* Ti at a Ru site of the [1-10] Σ9 (221) symmetric tilt grain boundary in RuAl with the CsCl structure, one solute atom per 0.80 nm²: r2SCAN meta-GGA (remark: not checked against measurements) ΔE_seg for the lowest-energy segregation site, bulk RuAl substitutional reference (negative = attractive) -0.94 eV
* Ni_Al substitutional defect at the coincidence interface between RuAl(110) and O-terminated SiO2(0001) (α-quartz), one solute atom per 1.26 nm², matched at 10:6 surface cells, rotated by 0°, SiO2 strained by 1.1% and -1%: RPBE (remark: not checked against measurements; an idealized interface, with no sites tried inside the SiO2; the partner has distorted; the host has moments that may be an artifact; the interface was relaxed in a higher electronic state) ΔE_seg for the lowest-energy segregation site, bulk RuAl substitutional reference (negative = attractive) -0.41 eV